cubic antimony sesquioxide(331) / DFT (r2SCAN) / surface energy σ: 0.11 J/m2
AgAs2P (I-42d), (114) surface / r2SCAN+rVV10 (remark: may be polar) / surface energy σ: 0.55 J/m2
magnesium telluride(221) (No. 223) / r2SCAN+rVV10 / surface energy σ: 0.30 J/m2
Cu3AsTe4(100) (No. 215) / r2SCAN+rVV10 / surface energy σ: 0.47 J/m2
Ni2FeV3Si3(102) (No. 38) / DFT (r2SCAN) / surface energy σ: 2.30 J/m2
GeMoO4(110) (No. 2) / DFT (r2SCAN) / surface energy σ: 0.97 J/m2
ordered Cd0.5Zn0.5S(010) (No. 33) / DFT (r2SCAN) / surface energy σ: 0.45 J/m2
Al10Ge2O19 (Cmc21), (021) surface / DFT (r2SCAN) / surface energy σ: 1.25 J/m2